η-Al2NiTi3N by DFT-r2SCAN -> ε2^inter(3 eV) 13, ε2^inter(5 eV) 11
Hg3Eu [P63/mmc] by DFT-r2SCAN -> ε2^inter(3 eV) 8.9, ε2^inter(5 eV) 3.8
Ta5Mo4Co [P4/mmm] by DFT-r2SCAN -> ε2^inter(0.5 eV) 117, ε2^inter(0.75 eV) 50, ε2^inter(1 eV) 46, ε2^inter(1.25 eV) 32, ε2^inter(1.5 eV) 24, ε2^inter(2 eV) 20
Ga2WZr6 [P-62m] by DFT-r2SCAN -> ε2^inter(0.5 eV) 104, ε2^inter(0.75 eV) 76, ε2^inter(1 eV) 52, ε2^inter(1.25 eV) 35, ε2^inter(1.5 eV) 25, ε2^inter(2 eV) 21